Computed values

According to HSE06 on r²SCAN geometries, an O atom (bonded to 1 In, 1 Ga and 2 Zn; 2.88 Å from the defect) at an O vacancy holding one H (charge +1; as H on metal; the missing O was bonded to 1 Ga and 2 Zn; nearest metals Ga at 1.5 Å, Zn at 2.0 Å, Zn at 2.6 Å, Ga at 2.9 Å and Ga at 2.9 Å) in amorphous InGaZnO4 (cooled at 3 K/ps) (remark: such values missed their lab check; a learned potential made the glass; includes a lasting rearrangement of the glass) has a ¹⁷O quadrupole coupling constant (C_Q) of -1.59 MHz.